Simulation summary

Crystal & Symmetry & System & Theory & Result \\
\hline
TaNb$_2$Mo$_3$ & P$\bar{3}$m1, no. 164 & spin-orbit: if heavy & the Boltzmann equation for a metal (on r2SCAN's electron-phonon coupling, with PBEsol's spin-orbit correction) & intrinsic (phonon-limited) resistivity ρ$_e$-ph at T = 300 K (r²SCAN plus SOC correction, if any) 5.34 μΩ-cm; lowest principal value of ρ$_e$-ph at 300 K from r2SCAN with any correction for spin-orbit interaction 5.01 μΩ-cm; ratio of worst-direction to best-direction resistivity in r2SCAN, after any SOC correction 1.10; electron mean free path λ at 300 K (r2SCAN, with any SOC correction) 14.9 nm; Drude momentum relaxation time of electrons at 300 K in r2SCAN, with any spin-orbit coupling correction included 16.4 fs; line resistivity at 8 nm linewidth and 300 K (square cross-section) 12.2 μΩ-cm \\
PtAlO$_2$ & R$\bar{3}$m, no. 166 & - & r2SCAN meta-GGA & plasma frequency anisotropy ω$_p$,mid/ω$_p$,max along the principal axes 1; flat-surface solar absorptance 53 %; luminous transmittance in daylight (10 nm film) 66 %; plasmonic FOM (−Re ε/Im ε) at 633 nm 0.06; reflectance R at λ = 633 nm 40 %; 633 nm reflectivity contrast between light polarizations 32 points \\